crystal, space group, system, method, remark, ionization potential (IP) [eV], experiment
NaGaGe2O6 pyroxene, -, (110)-oriented surface, DFT (r2SCAN), -, 7.98, -
Cs2HfF6, P-3m1, (0001)-oriented surface, r²SCAN+rVV10, -, 8.29, -
Ba2Zn3As2O2, I4/mmm, (105)-oriented surface, DFT (r2SCAN), -, 3.38, -
double perovskite Sr2YbNbO6, -, (10-1)-oriented surface, r²SCAN+rVV10, -, 5.42, -
α-MgAgSb, -, (001)-oriented surface, DFT (r2SCAN), -, 4.41, -
PrScS3, Pnma, (121) surface, DFT (r2SCAN), 4f levels left out, 6.20, -
CdAlSbS, Pca21, (010)-oriented surface, DFT (r2SCAN), -, 5.09, -
Zn5Se4S, I-4, (120)-oriented surface, r²SCAN+rVV10, -, 6.02, -
MgIn2S4, Imma, (121) surface, DFT (LDA), -, 6.15, -
RbSnS4, P21/c, (10-2)-oriented surface, r²SCAN+rVV10, -, 3.88, -
AgCdAlTe3, I-42d, (110) surface, DFT (r2SCAN), -, 5.59, -
Rb3PS4, Pnma, (010)-oriented surface, r²SCAN+rVV10, -, 3.80, -
AgHgBr3, C2/m, (001) surface, r²SCAN+D4, -, 6.72, -
zinc-blende InP, -, (110)-oriented surface, r²SCAN+rVV10, -, 5.41, "ionisation energy 5.68 eV (single crystal, (110) face, photoelectric threshold)"
Sr3CaHf4O12, Pm, (010)-oriented surface, DFT (r2SCAN), -, 4.60, -
defect chalcopyrite CdGa2S4, -, (100)-oriented surface, r²SCAN+rVV10, -, 6.58, -
hexagonal perovskite Ba5Ta4O15, -, (0001)-oriented surface, r²SCAN+rVV10, -, 5.02, -
MgCdS2, P-4m2, (112)-oriented surface, DFT (r2SCAN), -, 6.51, -
CaZrGeO5, P-1, (110)-oriented surface, DFT (r2SCAN), -, 6.77, -
diamond cubic Si, Fd-3m, (100) surface, r²SCAN+rVV10, -, 5.14, "ionisation energy 5.11 eV (single crystal, (100) face, photoelectric yield threshold)"
Cu2CdSnTe4, I-42m, (001)-oriented surface, r²SCAN+rVV10, -, 4.84, -
bismuthinite (Bi2S3), -, (100)-oriented surface, r²SCAN+rVV10, -, 5.79, -
Ag2S, Cmcm, (010) surface, DFT (r2SCAN), -, 6.15, -
wolframite-type GaTaO4, P2/c, (010) surface, DFT (r2SCAN), -, 7.65, -